Calculated properties

a shorted capacitor of polar (Pca21) ZrO2 (001) between Ti-ended TiN(111) electrodes, 8 cation planes thick, rock-salt TiN strained to fit the film, abrupt single-domain model, polarization counted from cubic fluorite, with 1/2 O added for each outermost cation at its top interface, polarized toward the top interface by PBEsol on r2SCAN+rVV10 geometries (remark: the same calculation in HSE06 missed its lab check) -> n-type SBH (polarization away from the interface) 0.77 eV, Φ<sub>n</sub> (P pointing toward the interface) 0.31 eV, hole barrier height for polarization directed away from the interface 3.08 eV, hole SBH at the interface on the head side of the polarization vector 3.54 eV
Ga<sub>2</sub>O<sub>3</sub> in the amorphous state, Ga atom (bonded to 5 O; 2.65 Å from the defect) at an O vacancy with one H 2.4 Å away (charge -1; as H on metal; the missing O was bonded to 4 Ga; the metals nearest to the vacant site are Ga at 1.2 Å, Ga at 1.5 Å, Ga at 3.2 Å, Ga at 3.4 Å and Ga at 3.4 Å) by LAK on r2SCAN geometries (remark: such values missed their lab check; a learned potential made the glass; metals trap two of the electrons) -> ⁷¹Ga NMR quadrupolar coupling parameter C_Q 23.0 MHz
(001)-oriented monoclinic HfO<sub>2</sub> after surface hydroxylation (7.6 × 10¹⁴ OH/cm² in bridging sites), surface O atom (bonded to H and 2 Hf, and to Hf of the adsorbate; 0.2 Å above the adsorbate-free surface's top heavy atom) beside the adsorbed product of the step O-Hf(NMe2)3* + H2O → O-Hf(NMe2)2(OH)* + HNMe2 (earlier: Hf(NMe2)4 binds at O-H and loses NMe2 as HNMe2), 0.95 nm⁻² coverage by PBEsol ΔSCF on r2SCAN+rVV10 geometries (remark: its lab check passed, but had no case like this; the product may have lower forms) -> O 1s core-level binding energy (CLBE, from the surface's pre-adsorption vacuum level, aligned to one measured peak) 537.09 eV, O 1s binding energy shift relative to the substrate peak 1.68 eV
aqueous Zn-S scission with HBr as the etching species (Zn(OH)(H<sub>2</sub>O)<sub>2</sub>-SH cluster for ZnS), adduct-free direct pathway, 1 M etchant as a preformed complex, 3 added explicit waters by B3LYP-D4/C-PCM (remark: this method missed its lab check; the metal has fewer neighbors than in many solids, so may react far more easily than its film; the metal may hold too few waters; ωB97M-V's barriers on metals are below measured ones) -> Gibbs free energy increase at 25 °C between the two points that define the ωB97M-V barrier 71.0 kJ/mol
Bi at an Nb site in a-Ni<sub>60</sub>Nb<sub>40</sub>, arithmetic mean over sites by RPBE on r2SCAN geometries (remark: not checked against measurements; a learned potential made the glass; only 1 site gave a value; sites were chosen for an easy hop of the host's atom) -> solute–vacancy binding energy for an adjacent Nb vacancy (positive = attraction) 0.13 eV
gas-phase dissociative electron attachment e⁻ + TaCl4(Me-amd) → TaCl3(Me-amd) + Cl⁻, Me-amd: N,N'-dimethylacetamidinato by ωB97M-V//ωB97X-D3(BJ) (remark: not checked against measurements) -> minimum energy thermochemically required for the reaction at 0 K 0.20 eV
gaseous BF3(SMe2), name: (dimethyl sulfide)trifluoroboron by G0W0@ωB97X-D3(BJ)//ωB97X-D3(BJ) -> electron binding energy of occupied level 13, numbered downward from the highest with degenerate levels taken together 19.3 eV
IrF<sub>6</sub>* → IrF<sub>5</sub>* + F* on Ir(111) precovered with 15.5 Zn/nm², surface cell area 1.03 nm² by rev-vdW-DF2 (remark: this method missed its lab check on clean surfaces' barriers) -> activation energy (E<sub>a</sub>) relative to the adsorbed reactant state 0.19 eV, apparent activation energy relative to the gas-phase reactant -3.42 eV
one Nb atom on free-standing pristine monolayer 1T-PtS2 by HSE06+rVV10 on r2SCAN+rVV10 geometries (remark: the same calculation in r2SCAN+rVV10 missed its lab check) -> relative energy of the permeation transition state (reference: isolated atom) -3.89 eV
amorphous GaZnO_x (Ga/Zn = 2/1), Ga atom (neighbours O at 1.84, 1.85 and 1.97 Å; H at 1.56 Å; nearest metal Zn at 3.06 Å; 1.56 Å from the defect) at interstitial H (charge -1; as H on metal; nearest metals Ga at 1.6 Å, Ga at 2.0 Å, Ga at 2.5 Å, Ga at 3.1 Å and Zn at 3.4 Å) by r2SCAN meta-GGA (remark: such values missed their lab check; a learned potential made the glass; usually not the lowest form at this charge; the sign means little, as η is near 1) -> ⁷¹Ga NMR quadrupolar coupling parameter C_Q 18.5 MHz, asymmetry parameter η of the electric field gradient tensor 0.95
amorphous phase of In-Ga-Zn-O with 3:2:1 cation stoichiometry, O atom (bonded to 3 In and 1 Ga; 3.90 Å from the defect) at an O vacancy holding one H (charge +1; as H on metal; the missing O was bonded to 1 In, 1 Ga and 1 Zn; nearest metals Ga at 1.8 Å, In at 2.1 Å, Zn at 2.3 Å, Ga at 3.1 Å and In at 3.7 Å) by LAK on r2SCAN geometries (remark: such values missed their lab check; a learned potential made the glass; the sign means little, as η is near 1) -> ¹⁷O quadrupole coupling C_Q (eQV_zz/h) 2.24 MHz
B4 zinc oxide, Rh<sub>Zn</sub> center, most favourable atomic arrangement for each defect charge by HSE06 hybrid DFT (remark: not checked against measurements) -> relaxation volume ΔV<sub>rel</sub> of the 0 charge state 5.6 Å^3, rate of change of formation energy with (001) in-plane biaxial tensile strain at charge 0 -56 meV/%, dE_f/dε (uniaxial stress ∥ [100], tensile ε > 0, q = 0) -16 meV/%
hydroxylated rutile SnO<sub>2</sub> (110) surface with terminal and bridging OH densities of 4.7 and 4.7 nm⁻² respectively, reaction O-H* + SnMe(NMe2)3 → O-Sn(NMe2)3* + CH4 (first ligand exchange), 1.29 nm² surface cell by HSE06-D3(BJ)//r2SCAN+rVV10 (remark: not checked against measurements; other bonds change too; sensitive to the slab's thickness) -> energy of the separated products relative to the separated reactants -1.94 eV, reaction energy from separated reactants to adsorbed products, before desorption -2.19 eV, energy required to desorb the gaseous product 0.24 eV
amorphous In-Ga-Zn oxide (In:Ga:Zn = 2:1:3), In atom (with a share of the trapped electrons; neighbours O at 2.14, 2.16, 2.22 and 2.56 Å; nearest metal Zn at 2.81 Å; 1.44 Å from the defect) at an O vacancy (charge 0; the missing O was bonded to 1 In and 3 Zn; nearest metals In at 1.4 Å, Zn at 1.9 Å, Zn at 2.0 Å, Zn at 2.2 Å and Zn at 3.2 Å) by LAK ΔSCF on r2SCAN geometries (remark: not checked against measurements; a learned potential made the glass) -> ΔE<sub>B</sub>(In 3d) with respect to the pristine-film In average -0.11 eV
amorphous In-Ga-Zn oxide (In:Ga:Zn = 1:1:2), O atom (bonded to 2 In and 1 Zn at 1.87 to 2.15 Å), defect-free, quenched sample 7 by HSE06 on r2SCAN geometries (remark: such values missed their lab check; a learned potential made the glass) -> ¹⁷O quadrupole coupling C_Q (eQV_zz/h) 4.10 MHz
C_i near the a-Al<sub>2</sub>O<sub>3</sub>/a-InGaZn<sub>4</sub>O<sub>7</sub> interface, 1.3 Å into the amorphous Al2O3 from interface 2, bonded to 2 O + 1 Zn at charge +2, bonded to 1 Al + 1 In + 2 O at charge 0 by HISS (remark: one site in one model; one charge is only metastable; includes a wider rearrangement of the stack; not converged with the cell's size; its depth differs with its charge; the same calculation in HSE06 missed its lab check) -> trap energy E<sub>T</sub> − E<sub>V</sub> for the +2/+1 transition, with respect to the a-InGaZn<sub>4</sub>O<sub>7</sub> valence band 3.60 eV
zinc-blende cadmium telluride, Nb<sub>Cd</sub> center, total spin moment of 1 μB in the +2 charge state and 2 μB in the +1 charge state by HISS (remark: this method missed its lab check) -> E(+/2+) - E<sub>VBM</sub> 0.00 eV, E<sub>CBM</sub> - E(+/2+) 1.85 eV
reaction Ti(CH3)2Cp2* → Ti(CH2)(CH3)Cp2* + H* on N/Ti-terminated TiN(100) by rev-vdW-DF2 (remark: this method missed its lab check) -> activation energy (E<sub>a</sub>) relative to the adsorbed reactant state 1.20 eV, apparent activation energy relative to the gas-phase reactant 0.32 eV
(0001) face of bare ruthenium, ordered monolayer of the amine C6H7N (R-NH2 → RNH2*, R = phenyl) by rev-vdW-DF2 (remark: not checked against measurements; a small difference, which magnifies errors; at one density or more, not every molecule is bonded to the surface) -> incremental reaction energy per added molecule (3.97 → 4.54 nm⁻², negative if exothermic) -0.3 eV
NiSi (Pnma), randomly placed Co atoms on Ni sites, 3.1 per 100 lattice sites, or 6% of the Ni sites by DFT (PBEsol) -> RMS atomic displacement from lattice sites 0.02 Å, largest eigenvalue of the strain tensor relative to the volume-matched perfect crystal, in any cell, accurate to within 2 points 0.7 %
anatase TiO<sub>2</sub> (I41/amd) with F at 1.56% of the O positions and a dopant density of 9.1 × 10²⁰ /cm³, periodically doped with neutral impurities, r2SCAN cell parameters from before doping, excluding SOC by LAK on r2SCAN geometries (remark: not checked against measurements) -> penetration of the Fermi level into the conduction band of the impurity-free host with as many electrons in a uniform positive background 0.308 eV
P21/c ZrO<sub>2</sub> with C substituting on 3.12% of anion sites, charge-balanced by O vacancies at 3.12% site concentration, no external stress, supercell composition Zr<sub>32</sub>C<sub>2</sub>O<sub>60</sub> by r2SCAN+rVV10 -> Z*(Zr), mean 5.22 e, Z*(O), mean -2.67 e, Z*(C), mean -3.54 e
antipolar orthorhombic (Pbca) ZrO2 with Sc on 6.25% of the cation sites and W on 3.12% of the cation sites, stress-free, one quasi-random Zr29Sc2WO64 cell by r2SCAN+rVV10 -> cell volume normalised by the number of cation sites 33.44 Å^3
clean cubic TaN(100) in a distorted geometry, Cl atom (bonded to W) of intact adsorbed WCl5, 0.65 nm⁻² coverage by RPBE ΔSCF on r2SCAN+rVV10 geometries (remark: not checked against measurements; the thin slab distorts; the surface is metastable, as it has a lower form; the slab is probably too thin, so it may be 0.4 eV off) -> ΔBE(Cl 2p3/2) vs. Cl bonded to H in HCl(g) (adsorbate-free surface work function Φ added) -6.46 eV